DFT results

- Al(CH2CHCH2)(C2H5)* on Al/Ni-terminated NiAl(110): optB88-vdW//rev-vdW-DF2 (remark: the same calculation in rev-vdW-DF2 missed its lab check) formation energy (against Al(s), CH4(g) and H2(g)) 3.07 eV
- SiH3SiH2 adsorbed on Mo(110) precovered with 1.7 (CH3)3CN per nm², 1.75 nm² cell: RPBE//rev-vdW-DF2 (remark: the same calculation in rev-vdW-DF2 missed its lab check on clean surfaces) formation energy (against SiH4(g) and H2(g)) -1.59 eV
- an interstitial N2 molecule in amorphous In-Ga-Zn oxide (In:Ga:Zn = 1:1:4), at a site beside a void where it rests at charge 0 as an N2 molecule, with N bonded to no metal, and N bonded to no metal, Fermi level at the conduction band minimum, against N2 gas: HISS (remark: a learned potential made the glass; not checked against measurements; without dispersion; one site in one model) formation energy (charge 0) 1.13 eV
- CH3CCH2 adsorbed on (111)-oriented NiSi with Ni/Si termination after predeposition of 13.0 Si atoms/nm², in-plane cell area 1.16 nm²: rev-vdW-DF2 (remark: this method missed its lab check on clean surfaces) formation energy (against CH4(g) and H2(g)) 1.56 eV, change in adsorption energy from the clean surface (positive if weaker) 0.20 eV
- interstitial F in amorphous In-Zn oxide (In:Zn = 1:3), at a site where it rests at charge -1 as a fluoride ion, with F bonded to Zn at 2.03 Å, Zn at 2.09 Å, Zn at 2.26 Å, Fermi level at the conduction band minimum, against ½F2: HSE06 hybrid DFT (remark: a learned potential made the glass; not checked against measurements; one site in one model) formation energy (charge -1) -3.01 eV
- OH on Ni(111): rev-vdW-DF2 (remark: this method missed its lab check) formation energy (against H2O(g) and H2(g)) -0.37 eV
- molecular O2 at an interstitial site in a-In-Ga-O (In:Ga atomic ratio 3:1), at a site beside a void where it rests at charge 0 as a triplet O2 molecule, with O bonded to In at 2.64 Å, and O bonded to In at 2.51 Å, In at 2.51 Å, Fermi level at the conduction band minimum, against O2 gas: HSE06 hybrid DFT (remark: a learned potential made the glass; not checked against measurements, and a related check on crystals missed; without dispersion; one site in one model) formation energy (charge 0) 1.65 eV
- adsorbed C2 on Si–Ti-terminated C54-TiSi2(131) (lattice constants ordered a < b < c): optB88-vdW//rev-vdW-DF2 (remark: the same calculation in rev-vdW-DF2 missed its lab check) formation energy (against CH4(g) and H2(g)) 2.84 eV